Calculated properties

Measurements on SrZrO3 (Pnma) find a formation enthalpy of -1778.2 kJ/mol, or -3.686 eV/atom (298 K). When SrZrO3 (space group Cmcm) is calculated with DFT (PBE) (remark: doubtful: it includes the strain energy of another functional's geometry), the ΔE_f is -3.2 eV/atom.

In experiments on K2SiF6 (Fm-3m), the formation enthalpy is -2956 kJ/mol (298 K). We ran DFT-LDA on cubic potassium hexafluorosilicate (space group Fm-3m, no. 225) and found that its ΔE_f is -3.4 eV/atom.

We ran rev-vdW-DF2 on Zr4SSe7 (space group Pm, no. 6) and found that its ΔE_f is -1.4 eV/atom.

We ran DFT-LDA on WNbS2Se2 (space group P3m1, no. 156) (remark: doubtful: it includes the strain energy of another functional's geometry) and found that its ΔE_f is -0.9 eV/atom.

When NiCuAl2 (space group P4/mmm, no. 123) is calculated with DFT (PBE), the ΔE_f is -0.4 eV/atom.

When a sheet of TaMoTe4 is calculated with DFT (PBEsol) (remark: doubtful: it includes the strain energy of another functional's geometry), the ΔE_f is -0.3 eV/atom.

When TaAl12 (space group Im-3, no. 204) is calculated with PET-OMat-S (machine-learned potential), the ΔE_f is -0.1 eV/atom.

Experiment gives InTe (I4/mcm) a formation enthalpy of -17.2 kcal/mol (298 K). When indium monotelluride (space group P-6m2, no. 187) is calculated with PET-OMat-S+D3(BJ) (machine-learned potential), the ΔE_f is -0.3 eV/atom.

We ran r2SCAN meta-GGA on PtCu (space group Cmmm) (remark: doubtful: it includes the strain energy of another functional's geometry) and found that its ΔE_f is -0.1 eV/atom.

We ran DFT (PBE) on GeSi2O6 (space group C2) and found that its ΔE_f is -2.3 eV/atom.

We ran LAK on GeSi8C (space group Imm2, no. 44) (remark: doubtful: it includes the strain energy of another functional's geometry) and found that its ΔE_f is 0.2 eV/atom.

When Cs2AgInI6 (space group P4/mmm, no. 123) is calculated with PET-OMAD-S (machine-learned potential), the ΔE_f is -1.0 eV/atom.